According to r²SCAN+rVV10 with HSE06 band edges, cubic rubidium hydride (110)/tetragonal copper indium sulfide (101) has a valence offset (film less substrate) of -1.03 eV and a conduction offset (film less substrate) of 1.68 eV.
At the r²SCAN+rVV10 with HSE06 band edges level, hexagonal molybdenum disulfide (0001)/rhombohedral alumina(0001), fit 2 shows a valence offset (film less substrate) of 1.49 eV and a conduction offset (film less substrate) of -5.25 eV.
At the HSE06 with spin–orbit coupling level, a Ga0.75In0.25As/Ga0.25In0.75As heterostructure, strained to InP (001) shows an electron barrier from the first layer into the second of -0.182 eV, a hole barrier from the first layer into the second of 0.0219 eV, a calculated first layer's gap of 0.609 eV and a calculated second layer's gap of 0.448 eV.
According to r²SCAN+rVV10, a monoclinic molybdenum dioxide (100)/hexagonal calcium monophosphide (10-10) junction, fit 2 (remark: this method failed a lab check: work of separation) has a work of separation of 1.80 J/m².
According to r²SCAN+rVV10, P-3m1 La2O3(0001) on C2/m Sc2Si2O7(010) has a work of separation of 1.49 J/m², a shortest distance across of 2.07 Å and an interface dipole of -0.0658 eV.
According to r²SCAN+rVV10, an orthorhombic copper germanium telluride (101)/indium monoselenide (0001) [P-6m2] junction (remark: this method failed a lab check: work of separation) has a work of separation of 0.254 J/m².
According to r²SCAN+rVV10, a rhombohedral bismuth selenide (0001)/rhombohedral indium monoselenide (0001) junction has a work of separation of 0.274 J/m², a shortest distance across of 3.75 Å and an interface dipole of -0.0280 eV.
According to r2SCAN, amorphous SiO2/HfO2 with an oxide layer of 75% Ga and 25% Sr (remark: a learned potential made the glass) has a threshold shift of -0.348 V, an added thickness of 2.16 Å and an energy per cation from its crystalline oxide of -0.164 eV.
At the r²SCAN+rVV10 with HSE06 band edges level, orthorhombic dicalcium germanide (100)/tetragonal tin dioxide (110) shows a valence offset (film less substrate) of 3.49 eV and a conduction offset (film less substrate) of 1.33 eV.
At the r²SCAN+rVV10 with HSE06 band edges level, orthorhombic MgTe2O5(110)/tetragonal copper indium diselenide (101) shows a valence offset (film less substrate) of -1.25 eV and a conduction offset (film less substrate) of 1.28 eV.
According to r²SCAN+rVV10, a cubic iridium(100)/tetragonal AlInAs2(001) [zincblende (100)] junction has a shortest distance across of 2.42 Å and an interface dipole of 1.83 eV.
At the r²SCAN+rVV10 with HSE06 band edges level, chalcopyrite magnesium germanium phosphide (001)/cubic gallium arsenide (110), fit 2 shows a valence offset (film less substrate) of -0.547 eV and a conduction offset (film less substrate) of 0.232 eV.
At the r²SCAN+rVV10 level, a cubic calcium oxide (100)/orthorhombic La3TaO7(100) junction shows a work of separation of 0.875 J/m², a shortest distance across of 2.38 Å and an interface dipole of 1.23 eV.
According to r²SCAN+rVV10 with HSE06 band edges, cubic strontium sulfide (100)/cubic calcium selenide (100) has a valence offset (film less substrate) of -0.745 eV and a conduction offset (film less substrate) of -0.175 eV.
According to r²SCAN+rVV10, a tetragonal Zr2Ni(101)/trigonal platinum disulfide (0001) junction (remark: this method failed a lab check: work of separation) has a work of separation of 3.38 J/m².
According to r²SCAN+rVV10, P42/mnm SnO2(110) on P21/m TiS3(10-1) has a work of separation of 0.485 J/m², a shortest distance across of 2.33 Å and an interface dipole of 0.297 eV.